{"compound": "α-cristobalite SiO2(101) with 4.9 single silanols per nm²", "system": "band of the umbrella of CH3 bonded to O (2 modes per cell) at the reacting site after the step O-Hf(OMe)3* + H2S → O-Hf(OMe)2(SH)* + MeOH (earlier: Hf(OMe)4 monomer binds at O-H and loses OMe as MeOH), 1.6 nm² cell", "method": "rev-vdW-DF2", "remark": "such values missed their lab check in r2SCAN+rVV10; the product may have lower forms", "ω_harm (intensity-weighted mean) [cm^-1]": 1428}